First-principles data

ScSbS3 (P2_1/m), freestanding sheet, 1 ML by r2SCAN+D3(BJ) => hole effective mass (harmonic mean over directions) 0.774 m_e